DFT results

## ThRu₂Si₂ [I4/mmm], isolated Mo impurity
r²SCAN results
remark: it replaces Ru
ΔH_sol at saturation: 0.64 eV
volume change of the host lattice: 3.1 Å³ per solute atom

## 1T-TiSe₂ [P3̄m1], isolated Pd impurity
r2SCAN+rVV10 results
remark: it replaces Ti
ΔH_sol at saturation: 0.43 eV
volume change of the host lattice: -1.1 Å³ per solute atom

## LaScSb [I4/mmm], isolated Mn impurity
r2SCAN+rVV10 results
remark: it replaces Sb
ΔH_sol at saturation: 0.70 eV
volume change of the host lattice: -1.8 Å³ per solute atom
μ_solute: -4.0 μ_B

## α-SnO [P4/nmm], isolated Al impurity
r2SCAN+rVV10 results
remark: it replaces Sn
ΔH_sol at saturation: 2.62 eV
volume change of the host lattice: -8.0 Å³ per solute atom
strongest solute–vacancy binding energy among neighboring sites: 0.99 eV

## TaPd [P4/nmm], isolated P impurity
r²SCAN results
remark: it replaces Pd
ΔH_sol at saturation: 1.84 eV
volume change of the host lattice: -0.8 Å³ per solute atom

## C54 TiSi₂ [Fddd], isolated Y impurity
r²SCAN results
remark: it replaces Ti
ΔH_sol at saturation: 2.68 eV
volume change of the host lattice: 16.0 Å³ per solute atom

## ZrCuGe₂ [P4/nmm], isolated As impurity
r²SCAN results
remark: it replaces Ge
ΔH_sol at saturation: -0.08 eV
volume change of the host lattice: -0.1 Å³ per solute atom

## Co₃Ga₂Ge [Cmmm], isolated Rh impurity
r²SCAN results
remark: it replaces Co
ΔH_sol at saturation: 0.27 eV
volume change of the host lattice: 5.1 Å³ per solute atom

## SrRh2Ga2 [Fddd], dilute Au solute
r²SCAN results
remark: it replaces Rh
ΔH_sol at saturation: 0.63 eV
volume change of the host lattice: 5.3 Å³ per solute atom

## Zr₄BN₃ [Pm3̄m], dilute Ca atom occupying a Zr lattice site
r²SCAN results
ΔH_sol at saturation: 0.30 eV
volume change of the host lattice: 4.0 Å³ per solute atom

## Al3TiN4 [Pm-3m], dilute B solute on N's site
r²SCAN results
ΔH_sol at saturation: 1.59 eV
volume change of the host lattice: 5.3 Å³ per solute atom

## ScGe₂ [Cmcm], isolated As impurity
r²SCAN results
remark: it replaces Ge
ΔH_sol at saturation: 0.77 eV
volume change of the host lattice: -1.0 Å³ per solute atom

## TiTaN₂ [P4/mmm], isolated Co impurity
r²SCAN results
remark: it replaces Ta
ΔH_sol at saturation: -0.24 eV
volume change of the host lattice: -2.2 Å³ per solute atom
μ_solute: 1.9 μ_B

## Zr₃AlC₂ MAX phase [P6₃/mmc], isolated Ca impurity
r²SCAN results
remark: it replaces Al
ΔH_sol at saturation: 1.19 eV
volume change of the host lattice: 7.4 Å³ per solute atom

## ThSi2-type YSi₂, isolated As impurity
r²SCAN results
remark: it replaces Si
ΔH_sol at saturation: 1.77 eV
volume change of the host lattice: 6.3 Å³ per solute atom
strongest solute–vacancy binding energy among neighboring sites: 0.67 eV

## YNi₄As₂ [P4₂/mnm], isolated Ir impurity
r²SCAN results
remark: it replaces Ni
ΔH_sol at saturation: 0.21 eV
volume change of the host lattice: 4.9 Å³ per solute atom

## tetragonal Fe₂B, isolated Pt impurity
r²SCAN results
remark: it replaces Fe
ΔH_sol at saturation: 0.71 eV
volume change of the host lattice: 5.2 Å³ per solute atom
μ_solute: 0.2 μ_B

## Sc₅Ge₃ [P6₃/mcm], isolated Ir impurity
r²SCAN results
remark: it replaces Ge
ΔH_sol at saturation: 0.45 eV
volume change of the host lattice: -1.0 Å³ per solute atom

## LaRhSn2 [Cmcm], dilute Si solute
r²SCAN results
remark: it replaces Sn
ΔH_sol at saturation: 0.39 eV
volume change of the host lattice: -10.6 Å³ per solute atom

## Ti8ON7 [Fm-3m], dilute Au solute
r²SCAN results
remark: it replaces N
ΔH_sol at saturation: 5.58 eV
volume change of the host lattice: 16.3 Å³ per solute atom

## MnP-type NiSi [Pnma], dilute Co solute
r²SCAN results
remark: it replaces Ni
ΔH_sol at saturation: 0.02 eV
volume change of the host lattice: -1.1 Å³ per solute atom

## NiPtZn₃Sn₂ [P6₃/mmc], isolated Bi impurity
r²SCAN results
remark: it replaces Sn
ΔH_sol at saturation: 0.60 eV
volume change of the host lattice: 5.4 Å³ per solute atom

## Co₂Ge [Pnma], isolated Ga impurity
r²SCAN results
remark: it replaces Ge
ΔH_sol at saturation: 0.21 eV
volume change of the host lattice: 0.4 Å³ per solute atom

## Pd₃S [Cmcm], isolated Ni impurity
r²SCAN results
remark: it replaces Pd
ΔH_sol at saturation: 0.25 eV
volume change of the host lattice: -4.6 Å³ per solute atom